First-principles data

Calculations on a (100) slab of Ga4NPAs2 [#121] (10.6 Å thick film) with AM05 (remark: doubtful: it includes the strain energy of another functional's geometry) yield an E_surf of 1.14 J/m2.
Calculations on a (010) slab of SrCaAuAl [#38] (4.4 Å thick film) with r²SCAN+SOC (remark: doubtful: it includes the strain energy of another functional's geometry) yield an E_surf of 0.60 J/m2.
Calculations on a (100) slab of RaPo3 [#127] (12.3 Å thick film) with PET-MAD-S 1.6 (machine-learned potential) yield an E_surf of 0.25 J/m2.
With GGA-PBEsol, we obtain for the (11-20) surface of HfTi3Bi2P2 [P3m1] (5.5 Å film) an E_surf of 1.60 J/m2.
Calculations on a (101) slab of Zr3NbCu2 [#123] (9.3 Å thick film) with HSE (remark: doubtful: it includes the strain energy of another functional's geometry) yield an E_surf of 1.91 J/m2.
With GGA-PBEsol, we obtain for a (11-20) slab of KAcSeTe [#160] (7.0 Å thick film) an E_surf of 0.62 J/m2.
With r²SCAN+rVV10, we obtain for a (110) slab of ZrIrPdAl [#216] (9.0 Å thick film) (remark: doubtful: it includes the strain energy of another functional's geometry) an E_surf of 1.83 J/m2.
With r²SCAN+rVV10, we obtain for the (110) surface of Hf3Fe2Cu [P4/mmm] (10.9 Å film) an E_surf of 2.43 J/m2.
With PBEsol+D3(BJ)+SOC, we obtain for the (100) surface of Ti2Ga5 [P4/mbm] (4.5 Å film) (remark: doubtful: it includes the strain energy of another functional's geometry) an E_surf of 2.25 J/m2.
Calculations on a (11-20) slab of HgGa4As4S [#160] (6.0 Å thick film) with MACE-MPA-0 (machine-learned potential) yield an E_surf of 0.48 J/m2.
Calculations on a (11-20) slab of LaCu2P2 [#164] (7.9 Å thick film) with PET-OMAD-S (machine-learned potential) yield an E_surf of 0.91 J/m2.
With PET-OMat-S (machine-learned potential), we obtain for the (100) surface of BaCuGa3 [I4mm] (4.4 Å film) an E_surf of 0.65 J/m2.